| crystal | space group | system | method | valence band maximum below the vacuum level [eV] |
|---|---|---|---|---|
| (11-20) AlInAsSb surface | R3m, rhombohedral | film thickness 3.9 Å | PBEsol | 4.93 |
| ilmenite-type LiNbO3 | R-3 | (11-20) surface, 10.4 Å film | PBEsol | 7.10 |